Crystal	Space group	Theory	Result	observed
olivine-type lithium cobalt phosphate	-	r2SCAN+U	per-atom electron population of the occupied Co(3d) states 7.2; centroid of the occupied Co 3d PDOS (E_VBM = 0) -2.59 eV; per-atom electron population of the occupied P(3p) states 1.1; centroid of the occupied P 3p PDOS (E_VBM = 0) -6.15 eV; per-atom electron population of the occupied O(2p) states 5.1; centroid of the occupied O 2p PDOS (E_VBM = 0) -3.92 eV	-
RhRuSc6	I4/mmm	r²SCAN	formation energy from the elements -0.42 eV/atom	-
CuLaBaTe3	Pnma	r2SCAN+rVV10	b-axis hole effective mass 0.62 m_e; m_h* along c 0.95 m_e; effective mass of holes in the a direction 1.2 m_e	-
PtGeAs	Pbca	r2SCAN shifted to the HSE06 gap	n (E ∥ a, λ = 589 nm) 4.50; n_b(589 nm) 4.34; n (E ∥ c, λ = 589 nm) 4.45	-
ordered Cs1.5Na0.5BeH4	P-3m1	r2SCAN shifted to the HSE06 gap	n(E ⊥ c) at 589 nm 1.75; n (E ∥ c, λ = 589 nm) 1.72	-
PtFe2Cl8	C2/m	r2SCAN+U+rVV10	effective mass of electrons 27.00 m_e	-
Sr2Ag3Zn4Sn	P-4m2	r²SCAN	shear modulus 14.7 GPa; E 40.8 GPa; Poisson's coefficient ν 0.38; crystal density 6.60 g/cm3; bulk modulus −V(∂P/∂V) 57.1 GPa; universal anisotropy 0.57	-
AgAsS2	P21/c	r2SCAN+rVV10 shifted to the HSE06 gap	n (λ = 589 nm, E at 44° to c) 2.66; refractive index at 589 nm in a direction 38° from the a axis 3.00; n_b(589 nm) 3.05	AgAsS2 (trechmannite, R-3): refractive index = 2.6 (single crystal, at 589 nm, in the basal plane)
Ti5Si2Sb	I4/mcm	r²SCAN	Re ε_r at 633 nm wavelength 5.0; imaginary permittivity ε″ at 633 nm 18	-
VCu12As3S16	R3c	r²SCAN	per-atom electron population of the occupied As(4p) states 2.7; per-atom electron population of the occupied S(3p) states 4.7; centroid of the occupied S 3p PDOS (E_VBM = 0) -4.22 eV	-
VRhGe	P4/nmm	r²SCAN	unscreened Drude ħω_p 1.83 eV; smallest principal Drude plasma energy ħω_p 1.78 eV; lowest plasmon frequency 19.68 eV; fraction of incident sunlight absorbed by an opaque specimen 43 %; T_lum (film thickness 10 nm) 16 %; width of the photon-energy range with hyperbolic dispersion 0.00 eV	-
Ga3Mn4Mo2C3	C2/c	r²SCAN	magnetic moment 0.96 μ_B/atom	-